Simulation summary

1. β-Si3N4(0001) with 6.0 OH and 6.0 NH per nm², reaction O-H* + RuCpEt(CO)2 → O-Ru(C5H5)(CO)2* + C2H6 (RuCpEt(CO)2 = dicarbonyl(cyclopentadienyl)(ethyl)ruthenium), 1.50 nm² cell, gas at 10 Pa: transition-state theory on HSE06-D3(BJ)//r2SCAN+rVV10 (remark: r2SCAN+rVV10 missed its lab check on sticking probabilities; the slab has a lower form) log10 of the site-normalized net reaction rate in s⁻¹ at 150 °C, with competing channels neglected -8.4, log10 of the site-normalized net reaction rate in s⁻¹ at 250 °C, with competing channels neglected -7.1, log10 of the site-normalized net reaction rate in s⁻¹ at 350 °C, with competing channels neglected -6.1, log10 of the site-normalized net reaction rate in s⁻¹ at 450 °C, with competing channels neglected -5.4
2. amorphous SiO₂ film surface with an areal OH density of 4.1/nm², reaction O-H* + HfCl4 → O-HfCl3* + HCl at a full inhibitor layer of trimethoxy(propyl)silane (bound by Si(nPr)(OMe)3 + H* → SiC5H13O2* + CH4O; 2.8 per nm²), lateral cell area 1.45 nm², under 10 Pa of gas: transition-state theory on r2SCAN+rVV10 (remark: not checked against measurements; an unconfirmed saddle; one patch of a glass that a learned potential made; the separated products may be too high; the slab has a lower form; with estimated vibrations) log10 of the site-normalized net reaction rate in s⁻¹ at 150 °C, with competing channels neglected -2.9, log10 of the site-normalized net reaction rate in s⁻¹ at 250 °C, with competing channels neglected -2.4, log10 of the site-normalized net reaction rate in s⁻¹ at 350 °C, with competing channels neglected -2.3